DFT results

Formula; Space group; System; Theory; Result
GaAlP₂S₈; P222, No. 16; electron carriers; HSE06 + SOC; "Seebeck coefficient at 600 K (doping 1e+18 per cm³) -752 μV/K; Seebeck coefficient at 600 K (doping 1e+19 per cm³) -553 μV/K; Seebeck coefficient at 600 K (doping 1e+20 per cm³) -355 μV/K; Seebeck coefficient at 600 K (doping 1e+21 per cm³) -160 μV/K"
Ag₂GeTeO₆; R3, No. 146; -; r2SCAN; volume 12.9 Å³/atom
Ba2YInTe5; Cmc21; -; r2SCAN+rVV10; "rms displacement along one axis at 298 K (Ba) 0.121 Å; rms displacement along one axis at 298 K (Y) 0.111 Å; rms displacement along one axis at 298 K (In) 0.127 Å; rms displacement along one axis at 298 K (Te) 0.116 Å"
Sr₂CoTaO₆; Fm-3m, No. 225; -; r2SCAN+U; "vibrational free energy (50 K) 64 meV/atom; vibrational free energy (100 K) 62 meV/atom; vibrational free energy (200 K) 52 meV/atom; vibrational free energy (298 K) 35 meV/atom; vibrational free energy (600 K) -56 meV/atom; vibrational free energy (1000 K) -232 meV/atom"